We ran DFT-HSE06 on Na2TaNbO6 [R3] and found that its calculated band gap is 4.26 eV.

When Sr2AgGa [R3m] (on the lattice of Sr2CuGa) is calculated with DFT-PBEsol, the calculated band gap is 0.00 eV.

When TiCuPtAl [F-43m] is calculated with r²SCAN+rVV10, the calculated band gap is 0.00 eV.

When ordered W0.25Mo0.75O2 [Immm] (on the lattice of WTi3O8) is calculated with DFT-r2SCAN, the calculated band gap is 0.00 eV.